According to r2SCAN meta-GGA, ordered HgS0.8Se0.2 in No. 44 (remark: without LO-TO splitting) has an ω_max(Γ) of 268 cm-1.
According to PET-MAD-S 1.6 (machine-learned potential), Mg3SSe2 in No. 71 (at 5 GPa) has a mean atomic volume of 18.3 Å^3/atom.
At the r2SCAN meta-GGA level, Tl2CdGeS4 in No. 121 shows a lattice constant a of 7.835 Å, a unit-cell parameter c of 6.573 Å, a density of 5.943 g cm⁻³ and a mean distance to the closest neighbouring atom of 2.537 Å.
At the DFT-LDA level, O1-nickel dioxide (-1.6% strain applied along the [1-100] axis) (remark: doubtful: it relaxed to a cell whose proportions differ from the given one's by over 8%) shows a mean atomic volume of 9.2 Å^3/atom.
At the DFT (PBEsol) level, tetragonal tungsten trioxide in No. 130 (+3% strain along [110], no Poisson relaxation) shows a lowest zone-center optical phonon frequency (negative if imaginary) of -284.7 cm-1.
According to RPA@r2SCAN, B3GaP4 in No. 156 has a formation energy per atom of -0.30 eV atom⁻¹.
According to r2SCAN meta-GGA, Tl2ZrF6 in No. 164 (+3% biaxial strain parallel to (0001)) has a computed energy band gap of 5.47 eV.
According to HSE06 hybrid DFT, YPtGe3 in No. 107 (remark: doubtful: it includes the strain energy of another functional's geometry) has a formation energy per atom of -0.66 eV atom⁻¹.
At the PET-MAD-S 1.6 (machine-learned potential) level, V2ZnCu in No. 99 shows a formation energy per atom of 0.03 eV atom⁻¹.
According to rVV10, Al2InGaTe2SeS in No. 8 has a bulk elastic modulus of 26 GPa.
According to HSE06 hybrid DFT, Sc2AlN3 in I4/mmm (+2.25% uniaxial strain along [001], other dimensions held) has a computed direct band gap of 1.548 eV, a strain-induced change in total energy of 5.928 meV atom⁻¹ and a uniaxial stress σ (positive in tension) of 7.945 GPa.
According to rVV10, AlSbSe3 in No. 12 has a density of 4.464 g cm⁻³, a mean distance to the closest neighbouring atom of 2.545 Å, a lattice constant a of 17.89 Å, a cell parameter along the b axis of 3.678 Å, a unit-cell parameter c of 10.02 Å and a β angle of the conventional unit cell of 119.5 deg.
According to DFT-LDA, silica in No. 182 (sheared by +3.38% between the [11-20] and [1-100] axes) has a directionally averaged long-wavelength refractive index of 1.476. Experiment gives unstrained SiO2 (quartz, P3121) a refractive index of 1.553 (at 589.3 nm, 293 K).
At the DFT (PBEsol) level, Ta4Ge3Sn in Pm (remark: without LO-TO splitting) shows an ω_max(Γ) of 232 cm-1.
According to PET-MAD-S 1.6 (machine-learned potential), HfZrCu in No. 107 has a Voigt–Reuss–Hill shear modulus of 47.04 GPa, a VRH-averaged elastic modulus E of 122.7 GPa, an elastic tensor component C11 of 149.9 GPa, an elastic tensor component C12 of 62.70 GPa, an elastic tensor component C13 of 89.90 GPa and an elastic tensor component C33 of 162.9 GPa.
At the DFT (PBEsol) level, CuZn2WAs4 in I-42m shows a mean atomic volume of 21.8 Å^3/atom.